DFT results

- triclinic K2B12F12·4H2O [P-1]: r2SCAN meta-GGA O 2p PDOS per atom integrated over occupied states 5.0, barycentre of the filled part of the O 2p band referenced to the valence band edge Ev -3.78 eV, F 2p PDOS per atom integrated over occupied states 5.5, barycentre of the filled part of the F 2p band referenced to the valence band edge Ev -5.13 eV
- hexagonal La12Fe5C15 [P-62m]: r2SCAN meta-GGA average atomic basin volume of lanthanum from Bader analysis 21.9 Å^3, average atomic basin volume of iron from Bader analysis 14.9 Å^3, average atomic basin volume of carbon from Bader analysis 15.0 Å^3
- tetragonal YHf2Rh2 [I4/mmm]: r2SCAN meta-GGA formation energy from the elements -0.70 eV per atom
- orthorhombic Sc5TiPt6 [Immm]: r2SCAN meta-GGA Vzz(Ti) -0.70 ×10²¹ V/m², quadrupole asymmetry parameter for titanium 0.75, Ti quadrupolar coupling constant CQ (absolute value) 4.16 MHz, maximum titanium nuclear quadrupole resonance (NQR) frequency 0.838 MHz
- orthorhombic YPdAl3 [Pnma]: r2SCAN meta-GGA bulk modulus 99 GPa
- monoclinic CsTlTcBr6 [C2]: r²SCAN+rVV10 electron effective mass for density of states calculations 12 mₑ, effective density of states in the conduction band at 300 K 1e+21 cm⁻³, energy separation to the next conduction band of the same spin 0.01 eV, effective hole mass 14 mₑ, mdh* 11 mₑ, effective density of states at the valence band edge at 300 K 9.1e+20 cm⁻³
- LiSrTeBr [R-3m]: r²SCAN+rVV10 shifted to the HSE06 gap RI at 589 nm (polarization ⊥ c) 2.16, index of refraction for c-polarized light (589 nm) 2.14
- orthorhombic Zr3SiO [Cmcm]: r2SCAN meta-GGA DOS at EF 0.32 per eV per atom